Calculated properties

DFT-PBE run on Ba2PdO3 [Immm], point defect Vac_Pd[0], 30-atom simulation cell finished: mean outward shift of the defect site's first shell of neighbours = 0.279 Å, largest shift of a host atom = 0.345 Å
DFT-PBE run on Ba2BiSbO4Cl2 [Amm2], point defect Vac_Cl[0] (21-fold site), 30-atom simulation cell finished: mean outward shift of the defect site's first shell of neighbours = -0.004 Å, largest shift of a host atom = 0.051 Å
DFT-PBE run on Ga2Al2N3As [P3m1], point defect Ga_As[0], 32-atom simulation cell finished: mean outward shift of the defect site's first shell of neighbours = -0.042 Å, largest shift of a host atom = 0.145 Å
DFT-PBEsol run on VW4Ge3Si7 [Cm], point defect Va_W[0] (site 3 of 4), 30-atom simulation cell finished: mean outward shift of the defect site's first shell of neighbours = -0.066 Å, largest shift of a host atom = 0.168 Å
DFT-PBEsol run on Sr4Bi3 [I-43d], point defect Vac_Sr[0], 28-atom simulation cell finished: mean outward shift of the defect site's first shell of neighbours = -0.092 Å, largest shift of a host atom = 0.476 Å
DFT-r2SCAN run on Al2InGaO6 [R3], point defect Vac_O[0] (3-fold site), 40-atom simulation cell finished: mean outward shift of the defect site's first shell of neighbours = -0.051 Å, largest shift of a host atom = 0.390 Å
DFT-r2SCAN run on PtCuAsS2 [Cmc21], neutral S vacancy (next to 2 Cu and 2 Pt), 30-atom cell finished: mean outward shift of the defect site's first shell of neighbours = 0.243 Å, largest shift of a host atom = 0.562 Å
DFT-PBE run on Si7C [P-43m], point defect C_Si[0] (next to 4 Si), 32-atom simulation cell finished: mean outward shift of the defect site's first shell of neighbours = -0.323 Å, largest shift of a host atom = 0.327 Å